compound  symmetry  functional  remark  mixing energy relative to HfTi₂Nb₃N₆ and HfTi₂Nb₃C₆ in the C2/m structure [meV atom⁻¹]
HfTi2Nb3C3N3  Cm  LAK  doubtful: it includes the strain energy of another functional's geometry  -75.91